First-principles data

At the r²SCAN shifted to the HSE06 gap level, SnSbO₄ in Cmmm, no. 65 shows a refractive index at 589 nm (along a) of 2.50, a refractive index at 589 nm (along b) of 3.69 and a refractive index at 589 nm (along c) of 4.13. At the DFT (r2SCAN) level, L12 TiPd₃ in Pm3̄m, no. 221 shows an interband ε2 (3 eV) of 33 and an interband ε2 (5 eV) of 6.2. At the r²SCAN+U level, MnNbO₄ in P2/c, no. 13 shows an electron density of states mass of 1.5 m_e, an effective density of conduction states at 300 K of 4.4e+19 per cm³, a distance to the next conduction band of its spin of 0.23 eV, a hole mass of 1.1 m_e, a hole density of states mass of 1.5 m_e and an effective density of valence states at 300 K of 4.4e+19 per cm³. At the r²SCAN+rVV10 shifted to the HSE06 gap level, K₂Na₂HgP₂ in R3̄m, no. 166 shows a refractive index at 589 nm (across c) of 2.31 and a refractive index at 589 nm (along c) of 3.40. According to r²SCAN+U, TlCo₂O₄ in P2/m, no. 10 has an electron density of states mass of 1.1 m_e, an effective density of conduction states at 300 K of 2.9e+19 per cm³, a distance to the next conduction band of its spin of 0.15 eV, a hole mass of 0.21 m_e, a hole density of states mass of 0.42 m_e and an effective density of valence states at 300 K of 6.9e+18 per cm³. According to DFT (r2SCAN), ordered Sc₂BiAs₀.₅P₀.₅ in P2/m, no. 10 has a volume of 23 Å³/atom. At the r²SCAN+U level, Mn3Ta2O8 in I41/a shows an electron mass (along c) of 5.8 m_e. According to DFT (r2SCAN), K₃In₃RuO₈ in R3̄m, no. 166 has a quadrupole coupling size (In) of 171 MHz, a highest NQR line (In) of 28.4 MHz, a field gradient Vzz (Ru) of -19.6 ×10²¹ V/m², a field gradient's asymmetry (Ru) of 0.00, a quadrupole coupling size (Ru) of 218 MHz and a highest NQR line (Ru) of 65.5 MHz. At the DFT (r2SCAN) level, Cr₆CN₂ in P3̄1m, no. 162 shows a states at the Fermi level per eV per atom of its element (Cr 3d) of 0.49, a states at the Fermi level per eV per atom of its element (C 2p) of 0.087 and a states at the Fermi level per eV per atom of its element (N 2p) of 0.061. According to DFT (r2SCAN), Zr3TiC2Sb2 in P3m1 has a reflectance (450 nm) of 43 %, a reflectance (550 nm) of 51 %, a reflectance (633 nm) of 53 % and a reflectance (650 nm) of 54 %. At the r²SCAN+rVV10 shifted to the HSE06 gap level, RbTl₂TaCl₈ in P2/m, no. 10 shows a refractive index at 589 nm (at 23° from a) of 2.01, a refractive index at 589 nm (along b) of 2.25 and a refractive index at 589 nm (at 43° from c) of 2.42. At the DFT (r2SCAN) level, LiNH₂SO₃ in Pca2₁, no. 29 shows an energy above hull of 78 meV/atom, a cohesive energy of 4.05 eV/atom and a density of 2.02 g/cm³.